We ran DFT (r2SCAN) on Ag1 Sc1 Sn1 in F-43m, no. 216 and found that its modulus of rigidity (G) is 41 GPa and its Young modulus is 105 GPa.
We ran r²SCAN+U on Fe1 K1 Mg1 O8 P2 in P2₁/c, no. 14 and found that its modulus of rigidity (G) is 36 GPa and its Young modulus is 91 GPa.
We ran DFT (r2SCAN) on Co1 Cr1 Er1 Si2 in Cmme, no. 67 and found that its modulus of rigidity (G) is 76 GPa and its Young modulus is 189 GPa.
We ran r²SCAN+U on Mo1 O6 V2 in P2₁/c, no. 14 and found that its modulus of rigidity (G) is 117 GPa and its Young modulus is 302 GPa.
When Lu4Zr2MnCo9Si2 in P-3m1 is calculated with DFT (r2SCAN), the modulus of rigidity (G) is 68 GPa and the Young modulus is 174 GPa.
We ran DFT (r2SCAN) on Ge1 V8 W1 in P2/m, no. 10 and found that its modulus of rigidity (G) is 52 GPa and its Young modulus is 143 GPa.
We ran r²SCAN+rVV10 on Cr2 Ge1 S6 Zr1 in Fdd2, no. 43 and found that its modulus of rigidity (G) is 42 GPa and its Young modulus is 102 GPa.
We ran DFT (r2SCAN) on Mn3 Ni1 Zr2 in P6₃/mmc, no. 194 and found that its modulus of rigidity (G) is 77 GPa and its Young modulus is 187 GPa.
Experiment gives Bi2O3 (β (tetragonal)) a Young's modulus of 90 GPa (490 nm film on fused quartz, (021) oriented, nanoindentation). When Bi2O3 in P-3m1 is calculated with DFT (r2SCAN), the modulus of rigidity (G) is 29 GPa and the Young modulus is 82 GPa.
We ran DFT (r2SCAN) on MgZn2-type UNi₂ and found that its modulus of rigidity (G) is 59 GPa and its Young modulus is 156 GPa.
When defect stannite ZnGa2Se4 in I-42m is calculated with r²SCAN+rVV10, the modulus of rigidity (G) is 29 GPa and the Young modulus is 72 GPa.
When Fe4 Pt1 in R-3m, no. 166 is calculated with DFT (r2SCAN), the modulus of rigidity (G) is 80 GPa and the Young modulus is 210 GPa.
When Al4 Fe1 Os2 Ru3 in P4/mmm, no. 123 is calculated with DFT (r2SCAN), the modulus of rigidity (G) is 128 GPa and the Young modulus is 327 GPa.
We ran DFT (r2SCAN) on Ti6CrFe5N2 in R-3m and found that its modulus of rigidity (G) is 117 GPa and its Young modulus is 286 GPa.
We ran DFT (r2SCAN) on strontium scandate in Pnma, no. 62 and found that its modulus of rigidity (G) is 90 GPa and its Young modulus is 227 GPa.
We ran DFT (r2SCAN) on C6 Nb1 Pb3 Zr8 in P6₃/mcm, no. 193 and found that its modulus of rigidity (G) is 96 GPa and its Young modulus is 237 GPa.